Computed values

DFT-r2SCAN run on Ru₃Rh in No. 25, on the lattice of Ru3Co finished: density of states within about 0.2 eV of the Fermi energy = 0.793 states/eV per atom, ⟨vF⟩ = 5.596 10⁵ m/s
DFT-PBEsol run on Fe₂Pt₃Ni₂ in No. 160 finished: E_form = -0.02 eV per atom